DFT results

| Compound | Space group | System | Theory | Remark | Result | experiment |
|---|---|---|---|---|---|---|
| Tl4Al4P4Sb3As | P3m1 | - | PBE | - | volume 28.2 Å³ per atom | - |
| CoNiCu₂Al₆(11-20) surface | #156 | 4.0 Å slab | r2SCAN | - | work function 4.59 eV | - |
| Mg₂CdZnO₄ | #12 | - | PBE | - | theoretical max. energy gap near E_F 1.945 eV; theoretical E_LUMO − E_HOMO 1.945 eV | - |
| D0a TaNi₃(100) surface | - | 4.2 Å slab | PBE | doubtful | average DOS within approximately ±0.2 eV of the Fermi level 0.756 states/eV per atom | - |
| Zn₂SSe(11-20) surface | #160 | 5.8 Å slab | PBE0@PBE | - | electron affinity (EA) 3.06 eV | - |
| Pt2GeSi | P21/m | - | PBEsol | - | volume 15.5 Å³ per atom | - |
| SnSi2Ge3 | I-4m2 | (100) surface, 4.1 Å film, hydrogen-capped | PBEsol | - | theoretical minimum direct energy gap 1.382 eV | - |
| hafnium zirconate | #115 | neutral V_O defect (next to 2 Zr), periodic cell with 24 atoms | PBEsol | - | theoretical max. energy gap near E_F 2.734 eV; theoretical E_LUMO − E_HOMO 1.063 eV | - |
| SnSiO₄(100) surface | #113 | 9.1 Å slab | PBE | - | average nearest-neighbour interatomic distance 1.766 Å; slab thickness between the outermost nuclei 8.813 Å; shortest nearest-neighbor distance 1.640 Å | - |
| InGaSb₂(11-20) surface | #156 | 8.9 Å slab | PW91 | - | E_vac − E_VBM 4.80 eV | - |
| NaMgF3 | Pnma | - | r2SCAN | - | theoretical E_gap 8.04 eV | - |
| B3 zinc monoxide | - | - | WC | - | longitudinal sound velocity v_l (polycrystalline) 5.938 km/s; transverse elastic wave velocity in the polycrystal 2.568 km/s; Debye temperature from elastic wave velocities 379.0 K | ZnO (P63mc): transverse speed of sound = 2.73 km/s (303 K), Debye temperature = 416 K; ZnO (zincite, P63mc): longitudinal speed of sound = 6.4 km/s |
| InYAl₂N₄(11-20) surface | #156 | 6.8 Å slab | PBEsol | - | theoretical minimum direct energy gap 1.556 eV | - |
| W2Ta2S3Se5 | P3m1 | - | rVV10 | - | formation energy -0.73 eV atom⁻¹ | - |
| InSbSe₃ | #160 | sheet, 2-layer | MS2 | doubtful: it includes the strain energy of another functional's geometry | energy of cleavage 0.02 J m⁻² | - |
| khatyrkite (Al₂Cu) | - | - | PBEsol | - | average DOS within approximately ±0.2 eV of the Fermi level 0.344 states/eV per atom | - |
| ZrSn₂Se₃S₃ | - | sheet | PBEsol | - | CBM effective mass 0.48 m_e | - |
| alpha-PbO2-type titanium(IV) oxide(010) surface | - | 10.9 Å slab | LDA | - | E_vac − E_VBM 7.43 eV | TiO2 (phase not stated): ionisation energy = 7.3 eV |
| aluminium arsenide | - | (110) film, approximately 10 Å thick, with P on the outermost As sites | HSE06+D3(BJ) | - | E_vac − E_VBM 5.87 eV | - |
| α-PbO | P4/nmm | sheet, 3 layers | r²SCAN+rVV10 | - | E_vac − E_VBM 4.37 eV | - |
| lime (calcia) | - | (001) surface, 14.3 Å slab | PBE | doubtful: it includes the strain energy of another functional's geometry | E_surf 0.61 J m⁻² | CaO (Fm-3m): mean surface energy = 1.31 J/m² (296 K, total surface energy, heat of solution) |
| TiSnO₄(100) surface | #31 | 9.2 Å slab | rigid-ion Morse (force field) | - | E_surf 2.22 J m⁻² | - |
| Ge₃Si | #166 | Al_Si defect, 1 out of 8 | PBE | - | a-axis length 4.028 Å; unit-cell edge length c 39.55 Å; mean distance between the dopant and its 4 nearest neighbours 2.465 Å; per-atom volume change ΔV/V_0 0.775 % | - |
| cobalt metal(110) surface | #225 | 8.6 Å slab | PBEsol | - | net spin moment 1.69 μB per atom | - |